Simulation summary

MnPd7 (Fm-3m), neutral Mn vacancy, 32-atom cell by DFT (r2SCAN) (remark: not the ground state; doubtful) → net spin magnetisation per cell 23.91 Bohr magnetons